Simulation summary

Q: What does HSE06+D3(BJ) give for a sheet of Sb$_2$S$_3$?
A: The ionization potential is 5.92 eV.

Q: What does DFT (PBEsol) give for a neutral S-on-Mo antisite (next to 6 S) in trigonal ordered MoS$_{1.5}$Se$_{0.5}$ (P3m1, #156) (simulation box of 24 atoms) (remark: doubtful: the moment doesn't fit the electron count, so bands are partly filled on this k-mesh)?
A: The net spin moment of the cell is 0.680 μB and the largest spin moment on one atom is 0.110 μB.

Task: estimate the DFT (PBE) result for the (100) surface of Pd3Fe (Pmmn) (4.4 Å film).
Answer: density of states within about 0.2 eV of the Fermi level 0.970 states/eV per atom, spin polarisation near the Fermi level -57.36 % and largest spin moment on one atom 3.385 μB

Q: What does revPBE give for the (110) surface of B2 ScAg (Pm-3m) (7.2 Å film)?
A: The calculated band gap is 0.00 eV.

Task: estimate the revPBE result for the (010) orthorhombic ordered PbZr$_{0.5}$Ti$_{0.5}$O$_3$ surface (Amm2, #38) (slab thickness = 16.0 Å) (remark: doubtful: it includes the strain energy of another functional's geometry).
Answer: surface energy 0.44 J/m2

Q: What does DFT (PBE) give for monoclinic Ge$_2$Bi$_2$Te$_5$ (Cm, #8) (remark: doubtful)?
A: The calculated band gap is 0.26 eV.

Q: What does DFT (PBE) give for the (001) surface of MnP-type NiSi (Pnma) (8.4 Å film)?
A: The work function is 4.53 eV.
When NiSi (Pnma) is measured, the work function is 4.84 eV.

Task: estimate the DFT (PBE) result for the (010) surface of Al5InP6 (Cm) (17.6 Å film).
Answer: electron affinity 4.48 eV

Task: estimate the DFT-LDA result for a neutral interstitial H atom in trigonal ordered Si$_{0.5}$Ge$_{0.25}$Sn$_{0.25}$ (P3m1, #156) (simulation box of 36 atoms).
Answer: calculated gap between filled and empty levels 0.000 eV

Task: estimate the DFT (PBEsol) result for NbWS2Se2 (P3m1).
Answer: density of states within about 0.4 eV of the Fermi level 0.386 states/eV per atom

Task: estimate the HSEsol result for the (100) orthorhombic ordered Hf$_{0.5}$Ti$_{0.5}$O$_2$ surface (Pmn2$_1$, #31) (slab thickness = 7.8 Å).
Answer: calculated smallest direct gap 5.496 eV

Task: estimate the WC result for the (010) orthorhombic BaAl$_2$Si$_2$ surface (Pnma, #62) (slab thickness = 4.3 Å).
Answer: calculated band gap 0.45 eV